First-principles data

DFT-r2SCAN run on Al in place of Ru at the Σ = 9 (221) symmetric tilt grain boundary (tilt axis [11̄0]) in CsCl-type RuAl, occupying an Ru lattice site 1.3 Å away from the interface plane, one antisite in 0.80 nm² (remark: not checked against measurements) finished: impurity segregation energy with respect to a substitutional lattice site in bulk RuAl (negative if bound) = -0.83 eV
LAK on r²SCAN geometries run on amorphous In₂O₃ (a-In₂O₃), In atom (bonded to 5 O and 1 H; to 6 O without the defect; 1.91 Å from the defect) at an O vacancy holding one H (charge +1; as H on metal; the missing O was bonded to 3 In; nearest metals In at 1.9 Å, In at 2.0 Å, In at 2.9 Å, In at 3.6 Å and In at 3.7 Å) (remark: such values missed their lab check, which had only other elements; a learned potential made the glass) finished: ¹¹⁵In quadrupole coupling C_Q (eQV_zz/h) = 148 MHz
ωB97M-V/SMD//B3LYP-D4 run on aqueous cleavage of the Ge-O bond of Ge(OH)2F-OSiH3 (a cluster model of SiGe's oxide) by H2O2 (keeping its O-O bond), 3 added explicit waters, c(etchant) = 1 mol/L, along the associative path (remark: this method missed its lab check) finished: relative free energy of the product complex (PC) at 25 °C, with the sum of the isolated reactants set to zero = 34.6 kJ mol⁻¹
DFT-r2SCAN run on Au (gold) [Fm3̄m], phosphorus on the gold sublattice at the γus configuration for (111) slip by 1/6[112̄] finished: Q_Bader(P), site nearest the fault plane = 0.08 e, nearest-neighbor distance of P on the site nearest the fault plane = 2.51 Å, Bader charge of P far from the fault = 0.07 e, nearest-neighbor distance of P far from the fault = 2.483 Å, relaxation volume far from the fault = 1.7 Å3
DFT-HSE06 run on diamond (carbon), diffusion of interstitial argon, path: the lowest for long-range travel, charge 0 (remark: the same calculation in r2SCAN missed its lab check) finished: lowest eigenvalue of the saddle-point elastic dipole tensor relative to the orientation-averaged ground state (positive for lattice expansion) = -33.2 eV, intermediate principal value of the saddle-point elastic dipole tensor relative to the orientation-averaged ground state (positive = expansive) = -13.0 eV, maximum eigenvalue of the elastic dipole difference P_saddle − ⟨Pgs⟩, with ⟨ ⟩ the average over orientations (positive = expansive) = 56.1 eV
DFT-r2SCAN run on Ti₅Si₃ (pentatitanium trisilicide) [P6₃/mcm], cobalt on the titanium site (Co_Ti), energetically preferred site among the inequivalent ones finished: magnetic moment on the Co atom = 1.36 μ_B, relaxation volume = -7.8 Å3, closest Co-Ti contact = 2.53 Å, closest Co-Si contact = 2.55 Å
r²SCAN+rVV10 run on free-standing monolayer 1H-MoS₂ with a 21.8°, Mo-Mo-bonded 5-7 tilt boundary and one adsorbed Al atom, adsorbed state, 120-atom supercell of the sheet (remark: the cell has a second, opposite boundary) finished: highest occupied molecular orbital (HOMO) energy with respect to the vacuum on the atom's side of the sheet = -5.40 eV, LUMO energy relative to the vacuum level on the atom's side = -5.25 eV
r²SCAN+rVV10 run on Si(111) with a full layer of H, one on each top Si atom, etch step (*Si)SiCl3 + Cl(g) → *Si• + SiCl4(g) (Cl• breaking the last Si-Si back bond), in-plane supercell area: 1.15 nm2 (remark: this method missed its lab check on barriers; a barrierless path may exist; a lower path may exist; semilocal DFT tends to lower or remove radicals' barriers; the saddle covers only part of the step; the saddle may be that of another motion; without the halogen atom's spin-orbit coupling) finished: ΔETS (relative to the separated reactants) = -0.32 eV
HSE06 on r²SCAN geometries run on amorphous In-Ga-Zn oxide (In:Ga:Zn = 1:1:4), Zn atom (bonded to 4 O; 3.80 Å from the defect) at an O vacancy holding one H (charge -1; as H on metal; the missing O was bonded to 1 Ga and 2 Zn; nearest metals Ga at 1.9 Å, Zn at 2.0 Å, Zn at 2.5 Å, Zn at 3.5 Å and Zn at 3.6 Å) (remark: such values missed their lab check; a learned potential made the glass; metals trap two of the electrons, and in HSE06 such forms are almost never as stable as charge +1; includes a lasting rearrangement of the glass) finished: QCC C_Q for Zn-67 = -23.4 MHz
r²SCAN-D4/SMD//B3LYP-D4 run on aqueous-phase silicon–nitrogen bond hydrolysis assisted by HF in silicon nitride modeled as the SiF₃-N(SiH₃)₂ cluster, 3 added explicit waters, c(etchant) = 1 mol/L, along the associative path (remark: this method missed its lab check; in ωB97M-V/SMD it lies below a neighboring minimum, so is no barrier from that side) finished: Gibbs free energy of the fourth transition state (H transfer) relative to the separated reactants at 25 °C = -28.1 kJ mol⁻¹
ωB97M-V/SMD//B3LYP-D4 run on second intermediate in the aqueous cleavage of the Si-O bond of Si(OSi(OH)3)2F-OSi(OH)3 (a cluster model of SiO2) by water, 3 further explicit waters, in pure water, associative path; at this point: adduct finished: Wiberg bond order between the central Si and the leaving O = 0.65, IAO atomic charge at the Si centre = 1.93 e, IAO-derived partial atomic charge on the O being displaced = -1.02 e
transition-state theory on r²SCAN+rVV10 run on bare W(110), reaction C2H5O* → C2H4O + H* at a full inhibitor layer of ethanol (bound by EtOH → C2H5O* + ½ H2; 6.7 per nm²), 1.48 nm² cell (remark: this method missed its lab check on layers' densities and losses; the loss may only thin the layer; with estimated vibrations) finished: log10 of the net turnover frequency in s⁻¹ at 150 °C, neglecting competing reactions = 0.0, log10 of the net turnover frequency in s⁻¹ at 250 °C, neglecting competing reactions = 3.3, log10 of the net turnover frequency in s⁻¹ at 350 °C, neglecting competing reactions = 5.5, log10 of the net turnover frequency in s⁻¹ at 450 °C, neglecting competing reactions = 7.0
r²SCAN+rVV10 run on CH₂F₂/α-Al₂O₃(0001) (clean surface), molecularly adsorbed at 0.73 per nm² finished: net Bader charge of the adsorbate = -0.02 e, vacuum level shift ΔE_vac due to adsorption = -0.11 eV
DFT-r2SCAN run on amorphous In-Ga-Zn-O (In:Ga:Zn = 1:4:1), O atom (bonded to 1 In and 2 Ga; 3.40 Å from the defect) at interstitial H (charge +1; as a hydroxyl; nearest metals Ga at 2.5 Å, Zn at 2.5 Å, In at 3.0 Å, Ga at 3.4 Å and In at 3.4 Å) (remark: not checked against measurements; a learned potential made the glass; without the cell's charged background, about 0.2 eV higher per unit of positive charge; with the core hole its sign may differ) finished: initial-state ΔBE(O 1s) vs. the O mean in the defect-free film = -0.28 eV, change in the atom's initial-state O 1s binding energy on introducing the defect = 0.26 eV
LAK on r²SCAN geometries run on amorphous In-Ga-Zn-O (In:Ga:Zn = 3:2:1), O atom (bonded to 1 In and 2 Ga; 3.49 Å from the defect) at interstitial H (charge +1; as a hydroxyl; nearest metals Zn at 2.4 Å, Ga at 2.5 Å, In at 2.6 Å, In at 2.9 Å and Ga at 3.0 Å) (remark: such values missed their lab check; a learned potential made the glass) finished: C_Q (e²qQ/h) of ¹⁷O = 4.24 MHz
r²SCAN+rVV10 run on amorphous SiOC (9 at.% C, no H, modeled as Si₄₂C₁₀O₆₄), reaction Si-O + H2 → Si-H + H-O of one molecule with one Si-O bond, at one 1.68 Å bond picked for a low product, with the attacked Si bonded to 3 O and 1 C, and the leaving O to 2 Si at an angle of 125° to the bond, in the product (remark: the glass is a bond-switching model) finished: distance between the attacked Si and the leaving O = 3.46 Å, Si–H distance (attacked atom to the molecule's attacking atom) = 1.46 Å, distance of the transferred hydrogen from the incoming molecule's attacking hydrogen = 1.97 Å, d(O_leaving–H_transferred) = 0.96 Å
a collision-limit estimate on ωB97M(2)//PBE0-D3(BJ) run on gas-phase reaction Y(iBu)Cl2 → YCl2 + iBu (remark: not checked against measurements) finished: log10(k∞,max/s⁻¹) at 200 °C = -11.4, log10(k∞,max/s⁻¹) at 300 °C = -5.9, log10(k∞,max/s⁻¹) at 400 °C = -2.1
DFT-r2SCAN run on a-InGaZnO₄ at a low density of 4.75 g/cm³, Zn atom (bonded to 5 O; to 4 O without the defect; 3.17 Å from the defect) at interstitial H (charge -1; as a hydroxyl; nearest metals Ga at 2.4 Å, Ga at 2.5 Å, Zn at 2.5 Å, Zn at 3.2 Å and In at 3.4 Å) (remark: such values missed their lab check; a learned potential made the glass; metals trap two of the electrons, and in HSE06 such forms are almost never as stable as charge +1; includes a lasting rearrangement of the glass) finished: QCC C_Q for Zn-67 = 24.3 MHz, quadrupolar asymmetry parameter ηQ = 0.85
HSE06 (partly with r²SCAN force constants) + T-matrix and Boltzmann transport run on beta-trisilicon tetranitride, magnesium on the silicon site (Mg_Si), defect conc. 1E20/cm³, zero charge, 2 unpaired e⁻, temp. 300 K, relaxation-time approx. (remark: the same calculation in r2SCAN missed its lab check; leaves out scattering by the defect's spin or reorientation; this method makes the pure crystal's conductivity far too high; the force constants are rough) finished: frequency below which phonons carry 50% of the heat = 2.7 THz, phonon mean-free-path threshold below which 50% of heat conduction occurs = 310 nm
a collision-limit estimate on CCSD(T)//PBE0-D3(BJ) run on the gas-phase reaction GeH2(C2H4) → GeH2 + C2H4 (remark: not checked against measurements) finished: log10(k∞,max/s⁻¹) at 200 °C = 9.2, log10(k∞,max/s⁻¹) at 300 °C = 10.5, log10(k∞,max/s⁻¹) at 400 °C = 11.4
LAK on r²SCAN geometries run on amorphous In-Ga-Zn-O (In:Ga:Zn = 3:1:2), O atom (bonded to 4 In; 3.82 Å from the defect) at interstitial H (charge -1; as a hydroxyl; nearest metals In at 2.7 Å, In at 2.8 Å, In at 2.8 Å, Ga at 2.9 Å and Zn at 3.3 Å) (remark: such values missed their lab check; a learned potential made the glass; it may ionize in a larger cell; metals trap two of the electrons, and in HSE06 such forms are almost never as stable as charge +1) finished: C_Q (e²qQ/h) of ¹⁷O = 1.86 MHz
DFT-r2SCAN run on ordered Hf₀.₅Zr₀.₅O₂ [Pc], vacancy-hydrogen pair (V_Hf–Hᵢ), ferroelectric orthorhombic phase with alternating (001) planes of Hf and Zr, q = -3 finished: Bader charge of one O atom 3.7 Å from the defect center = -1.34 e, Bader charge of one Zr atom 3.7 Å from the defect center = 2.64 e, Bader charge of one Zr atom 3.8 Å from the defect center = 2.65 e
HSE06 (partly with r²SCAN force constants) + T-matrix and Boltzmann transport run on cubic boron nitride, zirconium on the boron site (Zr_B), N_defect = 1e20 cm^-3, charge state +1, free-carrier scattering omitted (remark: the same calculation in r2SCAN missed its lab check on dopants that give free carriers; the defect's scattering is probably a little low; from a small supercell, whose images affect the defect strongly) finished: LTC at 300 K with the defect modelled solely by changes in interatomic force constants = 316 W m⁻¹ K⁻¹
LC-ωPBE-D3(BJ)/SMD//B3LYP-D4 run on splitting of the silicon model compound SiF₃-SiH₃ at the Si-Si bond by HF in water, 3 added explicit waters, c(etchant) = 1 mol/L, along the associative path (remark: this method missed its lab check) finished: ΔG of the reactant complex vs. separated reactants (25 °C) = 24.9 kJ mol⁻¹, first transition-state Gibbs energy referenced to infinitely separated reactants (silicon–fluorine bond formation and 2 hydrogen transfers, 25 °C) = 31.4 kJ mol⁻¹, ΔG of the adduct intermediate with respect to the separate reactants at 25 °C = 11.9 kJ mol⁻¹, Gibbs energy of the second transition state relative to the separated reactants (Si-O forms, Si-Si breaks and H transfer, 25 °C) = 121.4 kJ/mol, relative free energy of the product complex (PC) at 25 °C, with the sum of the isolated reactants set to zero = -93.3 kJ mol⁻¹
DFT (LDA) run on wurtzite Al0.67Sc0.33N with Y on 16.7% of the cation sites, (0001) film at -2% biaxial strain, one quasi-random Al24Sc16Y8N48 cell, single domain (remark: the same calculation in r2SCAN+rVV10 missed its lab check) finished: piezoelectric charge constant d33,f of a clamped film, perpendicular to the film plane = 14.70 pm/V
LC-ωPBE-D3(BJ)/SMD//B3LYP-D4 run on the aqueous cleavage of the Si-N bond of Si(OH)3-NH2 (a cluster model of silicon nitride) by acetic acid, 3 further explicit waters, etchant at 1 mol/L, associative path (remark: this method missed its lab check; ωB97M-V's Si-N barriers are far below those from measured etch rates) finished: activation free energy at 25 °C (largest rise from the reactants or any earlier minimum) = 33.4 kJ mol⁻¹, log10 of the pseudo-first-order Eyring rate constant per bond in s⁻¹ at 25 °C and 1 mol/L etchant = 6.9
r²SCAN+rVV10 run on Gd-doped polar orthorhombic Hf₀.₅Zr₀.₅O₂ (Pca2₁) with Gd on 6.25% of cation sites and charge-compensating vacancies on 1.56% of O sites, σ = 0, single SQS configuration, Hf₁₅Zr₁₅Gd₂O₆₃ finished: volume/cation = 33.94 Å3, ⟨δ_polar⟩ of the anions from fluorite sites = 0.274 Å
ωB97M-V//PBE0-D3(BJ) run on gas-phase reaction WCl4 + SiH4 → WHCl3 + SiH3Cl (remark: not checked against measurements) finished: reaction enthalpy ΔHr at T = 298 K = 15.1 kJ mol⁻¹, reaction free energy at 298 K and 1 bar = 7 kJ mol⁻¹, reaction free energy at 500 K and 1 bar = -1 kJ mol⁻¹, reaction free energy at 700 K and 1 bar = -9 kJ mol⁻¹
rev-vdW-DF2 run on CCHCHCHCHC on Ru(0001) finished: net Bader charge of the adsorbate = -1.04 e, work-function difference between the surface with and without the adsorbate, one adsorbate per 1.02 nm² = -0.73 eV, top harmonic vibrational frequency of the adsorbed species = 3040 cm-1
ωB97M-V//ωB97X-D3(BJ) run on gas-phase dissociation Co(MeCp)⁻ → Co + MeCp⁻ (remark: not checked against measurements; unsure, as CCSD(T) disagrees) finished: reaction energy for dissociation at 0 K = 1.96 eV
DFT-r2SCAN run on a-GaZnO (Ga:Zn = 1:1), Ga atom (bonded to 4 O at 1.82 to 1.88 Å), pristine, quenched model 2 (remark: such values missed their lab check; a learned potential made the glass) finished: ⁷¹Ga quadrupolar coupling constant C_Q = 14.1 MHz, quadrupolar asymmetry parameter ηQ = 0.63
DFT-HSE06 run on delta-yttrium(II) hydride [Fm3̄m], after r2SCAN structural relaxation finished: ρλ at constant λ = 15.1 ×10⁻¹⁶ Ω m²